DFT results

| compound | system | functional | frequency of the lowest Γ-point optical mode (negative values denote imaginary frequencies) [cm⁻¹] |
|---|---|---|---|
| C | nanosheet | PBE+D3(BJ) | 875.2 |